formula  system  theory  remark  result
bare AlN(10-10)  ordered monolayer of the carboxylic acid C12H24O3 (R-COOH → RCOO* + H*, R = 11-hydroxyundecyl, H* on a surface anion), 4.32 molecules per nm², 2 per cell  optB88-vdW on rev-vdW-DF2 geometries  not checked against measurements  SAM formation energy per molecule vs the unfunctionalized surface and gas-phase precursor (negative if exothermic) -5.51 eV
monoclinic hafnium(IV) oxide  W–Ba defect pair (W_Hf–Ba_Hf), charge -2, spin 1, about C1 symmetry, nucleus: W with 7 O at 1.94 to 2.27 Å, part of the defect and with the most spin  r2SCAN on HSE06 geometries  -  integrated spin magnetization in the atom's Voronoi volume 1.423 electrons
clean (110) face of GaAs  reaction CBr4(g) → CBr3* + Br* (dissociative adsorption; CBr3 goes to the As atom and Br to the Ga atom) at two top atoms that face each other across a trough (bare Ga and bare As), 1.35 nm² cell  rev-vdW-DF2//r2SCAN+rVV10  r2SCAN+rVV10 missed its lab check on barriers; a spin crossing wasn't calculated  activation energy (largest minimum-to-saddle rise) 0.34 eV; transition-state energy relative to the separated reactants -0.20 eV; reverse activation barrier, largest minimum-to-saddle rise 1.27 eV; ΔE‡_overall, largest rise from any state to a subsequent one 0.34 eV
otherwise H-covered Si(110)  reaction PH2* + H* → PH* + H2(g) (elimination from an adsorbed fragment; the group's H leaves with the other site's H) at two bonded surface atoms (Ge-PH2 and Ge-H), 1.25 nm² cell  rev-vdW-DF2//r2SCAN+rVV10  not checked against measurements; its electronic state is in doubt  Ea 1.85 eV; overall barrier for reaction and desorption, taken as the largest uphill energy difference from any earlier to any later state 1.99 eV
the gas-phase protolysis Rh(CH2CHCH2)(CO)2 + PH3 → Rh(PH2)(CO)2 + CH3CHCH2  -  ωB97X-D3(BJ)  -  Rh-P distance (new bond, first product) 2.27 Å; Mayer's bond order for the new rhodium-phosphorus bond in the first-listed product 0.99; Hirshfeld charge of Rh in the first product 0.16 e; distance between the newly bonded H and C atoms in the second product 1.10 Å; Mayer bond order between the newly bonded H and C atoms in the second product 0.96
zincite (zinc monoxide)  S–Cu defect pair (S_O–Cu_Zn), charge +2, spin 1/2, about C1 symmetry, nucleus: Cu with 2 O at 1.82 Å, 1 S at 2.18 Å and 2 Zn at 2.59 to 2.72 Å, part of the defect and with the most spin  r2SCAN on HSE06 geometries  -  integrated spin magnetization in the atom's Voronoi volume 0.454 electrons
cubic lanthanum sesquioxide  F interstitial, with the pure elements as reservoirs  DFT-HSE06  a lower state may be missing; not checked against measurements  defect formation energy with EF halfway between the VBM and CBM -3.93 eV; defect charge state q (EF at midgap) -1 e; formation energy at the VBM for charge state -1 -1.46 eV
amorphous Si3N4 with 4.3 NH2 and 4.3 NH per nm²  band of the antisymmetric N-H stretch of weakly hydrogen-bonded NH2 bonded to Si (mixed with the symmetric N-H stretch of hydrogen-bonded NH2 bonded to Si; one mode per cell) at the reacting site before the step N-H* + SiMe3(NMe2) → N-SiMe3* + HNMe2, 1.2 nm² cell  r2SCAN+rVV10  one small patch, and a learned potential made the glass  average bond length for the stretching mode 1.016 Å; Cartesian interatomic force constant along the bond 39.9 eV/Å²; proportion of the band due to the named motion 50 %; HB length (H...N) 2.34 Å